DFT results

We ran r²SCAN on Ni5B3 (Cmcm, orthorhombic) and found that its net spin moment is 0.00 μ_B/atom.
We ran r2SCAN+rVV10 on Cu16Mg7Sn8ReTe32 (I-42m, tetragonal) and found that its net spin moment is 0.00 μ_B/atom.
When Ti15TaS32 (R-3m, rhombohedral) is calculated with r²SCAN, the net spin moment is 0.00 μ_B/atom.
We ran r2SCAN+rVV10 on Au5Sn4 (I4/m, tetragonal) and found that its net spin moment is 0.00 μ_B/atom.
We ran r²SCAN on ScRhO3 (P2_1/c, monoclinic) and found that its net spin moment is 0.00 μ_B/atom.
When NaTa3N5 (Cmcm, orthorhombic) is calculated with r²SCAN, the net spin moment is 0.00 μ_B/atom.
We ran r2SCAN+rVV10 on Ag2BeSnSeS3 (Cm, monoclinic) and found that its net spin moment is 0.00 μ_B/atom.
When Ba7Ga32SnO56 (C2, monoclinic) is calculated with r²SCAN, the net spin moment is 0.00 μ_B/atom.
When Ca2BiCrO6 (Cmc2_1, orthorhombic) is calculated with r²SCAN (remark: the magnetic order is undecided), the net spin moment is 0.10 μ_B/atom.
When Th2Os (P-3m1) is calculated with r2SCAN+rVV10, the net spin moment is 0.00 μ_B/atom.
We ran r2SCAN+rVV10 on CuGeAs2 (I-42d, tetragonal) and found that its net spin moment is 0.00 μ_B/atom.
We ran r2SCAN+rVV10 on CaCu3Se3 (R-3, rhombohedral) and found that its net spin moment is 0.00 μ_B/atom.
When AgZnGaSe3 (Cm, monoclinic) is calculated with HSE, the net spin moment is 0.00 μ_B/atom.
We ran r²SCAN on Cu2IrO5 (C2/c) and found that its net spin moment is 0.00 μ_B/atom.
We ran r²SCAN on NdCuAg (C2/m) (remark: 4f moments left out) and found that its net spin moment is 0.00 μ_B/atom.
When Li2PdBr4 (C2/m, monoclinic) is calculated with r2SCAN+rVV10, the net spin moment is 0.00 μ_B/atom.
We ran r²SCAN on ScAlF6 (Fm-3m, cubic) and found that its net spin moment is 0.00 μ_B/atom.
We ran r2SCAN+U on Fe13O15 (P-1, triclinic) and found that its net spin moment is 0.00 μ_B/atom.
We ran r²SCAN on Ta8Sn (C2/m, monoclinic) and found that its net spin moment is 0.00 μ_B/atom.
When CaGe2B2O8 (P-1, triclinic) is calculated with r2SCAN+rVV10, the net spin moment is 0.00 μ_B/atom.
When CoRu11O48 (P1, triclinic) is calculated with r2SCAN+rVV10 (remark: the magnetic order is undecided), the net spin moment is 0.05 μ_B/atom.
When La2YO3 (C2/m, monoclinic) is calculated with r2SCAN+rVV10, the net spin moment is 0.00 μ_B/atom.
When Cs2Pt3Se4 (Fmmm, orthorhombic) is calculated with r2SCAN+rVV10, the net spin moment is 0.00 μ_B/atom.
We ran r²SCAN on AgCuCdSiS4 (I-4, tetragonal) and found that its net spin moment is 0.00 μ_B/atom.
When La2C (Fd-3m, cubic) is calculated with r²SCAN (remark: the magnetic order is undecided), the net spin moment is 0.42 μ_B/atom.
We ran GGA-PBEsol on Sr2Pt4In3 (Cmce, orthorhombic) and found that its net spin moment is 0.00 μ_B/atom.
We ran r2SCAN+rVV10 on La6GaSi2 (P-62m) and found that its net spin moment is 0.00 μ_B/atom.
We ran r2SCAN+rVV10 on RbAu2Bi4 (P42/mnm) and found that its net spin moment is 0.00 μ_B/atom.
When Na2CN2 (C2/m, monoclinic) is calculated with r2SCAN+rVV10, the net spin moment is 0.00 μ_B/atom.
When HoRuGe (Pnma, orthorhombic) is calculated with r²SCAN (remark: 4f moments left out), the net spin moment is 0.00 μ_B/atom.
When AgHg2AlSe4 (I-42m, tetragonal) is calculated with r²SCAN, the net spin moment is 0.00 μ_B/atom.
When Ba3Te2Cl (I4/mmm, tetragonal) is calculated with r2SCAN+rVV10, the net spin moment is 0.00 μ_B/atom.